Computed values

crystal & symmetry & functional & energy of formation [eV/atom] \\
\hline
orthorhombic Cd₂Sb₂O₇ & #74 & r²SCAN+rVV10 & -1.60 \\